DFT results

| Compound | Space group | Case | Functional | Remark | Result |
|---|---|---|---|---|---|
| diamond-cubic Si | - | interstitial As (As_i) diffusion, -1 charge state | HSE06 | - | migration barrier (in all three dimensions) 0.66 eV |
| zinc-blende AlAs | - | interstitial Ta (Ta_i) diffusion, +2 charge state, unpaired electrons: 3 | RPA+ on HSE06's orbitals | If the spin changes on the way, to 1 unpaired electrons, the barrier in r2SCAN could be as low as 2.27 eV; If the spin changes on the way, to 1 unpaired electrons, the barrier in HSE06 could be as low as 2.34 eV | migration barrier (in all three dimensions) 2.55 eV |
| zinc-blende SZn | - | interstitial La (La_i) diffusion, +3 charge state | RPA+ on HSE06's orbitals | this method missed its lab check | migration barrier (in all three dimensions) 0.96 eV |
| Ga2O3 | C2/m | Ag migration by the interstitial mechanism, β-phase, charge +1 | HSE06 | - | migration barrier (along [0 1 0]) 0.08 eV |
| HfO2 | - | Sc migration by the vacancy mechanism, polar orthorhombic, on Hf's site, paired with a vacancy of Hf, charge -5 | RPA+ on r²SCAN's orbitals | The guest and the vacancy have formal charges of one sign, so they may repel, and be kept together only by the definition; The r2SCAN search in 96 sites also met a path whose top is at only about 2.2 eV; this method missed its lab check | migration barrier (along [0 0 1]) 2.81 eV |
| GeO2 | P3121 | Be migration by the interstitial mechanism, α-quartz, charge +2 | r2SCAN | - | migration barrier (along [0 0 1]) 0.49 eV; upper bound on the migration barrier (in all three dimensions) 1.34 eV |
| SiC | - | La migration by the interstitial mechanism, 3C, charge +3 | CCSD(T) embedded in RPA+ | The region's orbitals weren't clearly set apart from the rest in both structures, so the two regions may not be alike; this method missed its lab check | migration barrier (in all three dimensions) 3.20 eV |
| zinc-blende CdTe | - | interstitial Cu (Cu_i) diffusion, +1 charge state | HSE06 | this method missed its lab check | migration barrier (in all three dimensions) 0.44 eV |
| rhombohedral LiO3Ta | - | interstitial Cl (Cl_i) diffusion, +1 charge state | RPA+ on r²SCAN's orbitals | this method missed its lab check | migration barrier (in all three dimensions) 1.03 eV |
| orthorhombic Ba4Mn3O10 | Cmce | V_O migration, ion charge: -2, path: the easiest | r²SCAN+U on a learned potential's paths | - | migration barrier 0.59 eV |
| θ-TaN | P-6m2 | N migration by the vacancy mechanism, path: the easiest | r²SCAN on a learned potential's paths | - | migration barrier 4.21 eV |
| orthorhombic Ag2GeS3 | Cmc2_1 | V_Ag migration, ion charge: 1, path: the easiest | HSE06 on a learned potential's paths | - | migration barrier 0.31 eV |
| diamond-cubic C | - | interstitial Br (Br_i) diffusion, +1 charge state | RPA+ on r²SCAN's orbitals | not checked against measurements | migration barrier (in all three dimensions) 5.41 eV |
| zinc-blende GaP | - | vacancy-mediated Ge diffusion on the Ga sublattice, -2 charge state | r2SCAN | - | migration barrier (in all three dimensions) 2.31 eV; top of the highest hop in which the guest moves 2.31 eV |
| wurtzite BeO | - | vacancy-mediated N diffusion on the O sublattice, +1 charge state | HSE06 | - | migration barrier (within the (0 0 1) plane) 2.52 eV; top of the highest hop in which the guest moves 2.02 eV |
| BN | - | C migration by the interstitial mechanism, zinc-blende, charge +2 | RPA+ on r²SCAN's orbitals | this method missed its lab check | migration barrier (in all three dimensions) 1.46 eV |
| zircon-type HfO4Si | - | interstitial Ti (Ti_i) diffusion, +2 charge state, unpaired electrons: 2 | CCSD(T) embedded in RPA+ | this method missed its lab check | migration barrier (along [0 0 1]) 0.34 eV |
| anatase O2Ti | - | interstitial S (S_i) diffusion, +2 charge state | r2SCAN | - | migration barrier (in all three dimensions) 1.11 eV |
| zinc-blende InP | - | interstitial Ge (Ge_i) diffusion, +2 charge state | CCSD(T) embedded in RPA+ | - | migration barrier (in all three dimensions) 1.30 eV |
| Ge | - | Zn migration by the interstitial mechanism, diamond-cubic, charge 0 | r2SCAN | At the lowest form or the saddle a carrier is only weakly bound, and spreads over much of the supercell | migration barrier (in all three dimensions) 0.68 eV |
| β-N4Si3 | - | interstitial B (B_i) diffusion, -1 charge state | RPA+ on r²SCAN's orbitals | this method missed its lab check | migration barrier (along [0 0 1]) 0.96 eV |
| rock-salt MgO | - | interstitial Cl (Cl_i) diffusion, -1 charge state | r2SCAN | - | migration barrier (in all three dimensions) 1.01 eV |
| hexagonal La2O3 | - | interstitial H (H_i) diffusion, -1 charge state | r2SCAN | - | migration barrier (within the (0 0 1) plane) 1.24 eV; upper bound on the migration barrier (in all three dimensions) 1.90 eV |
| brannerite-type O6V2Zn | - | Vac_Zn migration, ion charge: 2, path: the easiest | HSE06 on a learned potential's paths | - | migration barrier 0.69 eV |